First-principles data

Mo-substituted Zn2SnO4 (P4122) (6.25% Sn-site substitution, [Mo] = 7.7×10²⁰ cm⁻³), periodic array of neutral dopants, at the undoped r2SCAN lattice, no spin-orbit coupling
functional: LAK on r²SCAN geometries
remark: not checked against measurements
share of the conduction band edge on Mo: 0.8 %
spin splitting of the conduction band edge (minority minus majority): 0.010 eV